Crystal & Space group & System & Functional & Remark & Result \\
\hline
Zr8C3N2 & C2/m & (110) surface plane, 16.7 Å film & HSE06 & - & calculated band gap 0.00 eV \\
Sn2NiF6 & P-3 & 2D slab, 2 layers & rVV10 & - & electron effective mass 2.69 m_e \\
Ti2RhCuAl8 & P4/mmm & - & HSE06 & - & density of states within about 0.4 eV of the Fermi level 0.380 states/eV per atom \\
MgTiAu4 & - & (010) slab, about 9 Å thick ({001} on the underlying tetragonal axes), with Ag for the outermost Au & PBEsol & - & density of states within about 0.2 eV of the Fermi level 0.816 states/eV per atom \\
MoCu & P4/mmm & vanadium-on-Mo substitution, 1 in 16 & HSE06 & - & density of states within about 0.4 eV of the Fermi level 0.548 states/eV per atom \\
RbZn4P3 & R-3m & V_P⁰ (4-fold site), 32-atom cell & LDA & doubtful: the moment doesn't fit the electron count, so bands are partly filled on this k-mesh & net spin moment of the cell 0.555 μB; largest spin moment on one atom 0.146 μB \\
Cd4ZnSe5 & R3m & (11-20) surface plane, 6.3 Å film & optPBE-vdW & doubtful: it includes the strain energy of another functional's geometry & surface energy 0.41 J/m2 \\
NbCo2Cu & Fm-3m & Au_Cu, 1 in 8 & PBEsol & - & density of states within about 0.4 eV of the Fermi level 0.628 states/eV per atom \\
Ga8TeSe5S2 & Pm & V_S⁰ (site 2 of 2), 32-atom cell, from the pure elements & r2SCAN+D3(BJ)-ATM & doubtful: it includes the strain energy of another functional's geometry & formation energy 3.52 eV \\
delafossite LaCuO2 & - & Bi_Cu, 1 in 8 & r²SCAN & doubtful: the result may have an error that comes from the set-up or the analysis & largest spin moment on one atom 0.287 μB \\
AuInSn & Cm & - & HISS & - & density of states within about 0.4 eV of the Fermi level 0.309 states/eV per atom \\
Mg2TaN3 & - & (100) slab, about 10 Å thick ({11-20} on the underlying hexagonal axes), with Cd for the outermost Mg & HISS & - & calculated smallest direct gap 3.675 eV \\
CdZn2O3 & I-4m2 & Fe_Zn, 1 in 10 & PBEsol+SOC & doubtful: the moment doesn't fit the electron count, so bands are partly filled on this k-mesh & net spin moment of the cell 4.813 μB; largest spin moment on one atom 3.798 μB; largest orbital moment on one atom, in size 0.023 μB \\
Rb2VF2Cl4 & C2/m & (110) surface plane, 16.8 Å film & HSEsol & - & largest spin moment on one atom 0.810 μB \\
Ge5SSe3Te & R3m & Sn substituting for Ge (next to 3 S), 1 in 20 & PET-MAD-S 1.6 (machine-learned potential) & - & substitution energy -0.55 eV \\
B2 CoGa & - & As_Co, 1 in 16 & r²SCAN & doubtful: the cells may be in different spin or electronic states, so their differences needn't come from the stated change & change in volume per atom 4.939 % \\
SrAu2SiTe3Se & P1 & - & PBEsol & doubtful: two programs disagree under PBEsol & transverse speed of sound in a polycrystal 1.095 km/s; elastic Debye temperature 119.1 K \\
RuRh2Pt6 & C2/m & (010) surface, 3.9 Å film & PBEsol & - & surface energy 2.49 J/m2 \\
Ca3Co4Ga2 & C2/m & (010) surface plane, 6.1 Å film & PBEsol & - & work function 3.43 eV \\
ZrTa2Si2 & P4/mbm & (100) surface plane, 10.3 Å film & PBEsol & - & surface energy 2.77 J/m2 \\
Ba2AuCu & Fm-3m & (110) surface plane, 11.0 Å film & r²SCAN & - & surface energy 0.49 J/m2 \\
LiCrP2O7 & P21 & - & PBEsol+DMFT & - & largest lasting moment of a d shell in the paramagnet 2.947 μB; largest instantaneous moment of a d shell 3.072 μB \\
Ga2Al2AsSb3 & Pmm2 & Sb_As⁰, 32-atom cell, from the pure elements & AM05 & doubtful: it includes the strain energy of another functional's geometry & formation energy 0.43 eV \\
HfTa2MoC4 & C2/m & - & r²SCAN & - & shortest distance between two atoms 2.185 Å \\